With rVV10, we obtain for ordered ZrSe0.5Te1.5 (space group P3m1, No. 156) (at p = 6 GPa) a density of states within about 0.2 eV of the Fermi energy of 0.459 states/eV per atom.

With DFT-PBEsol, we obtain for corundum-type Cr2O3 (+2.25% [11-20] uniaxial strain, lateral dimensions fixed) an average nearest-neighbour interatomic distance of 1.950 Å, a shortest O nearest-neighbour distance of 1.949 Å and a longest O–neighbour distance in the first coordination sphere of 2.011 Å.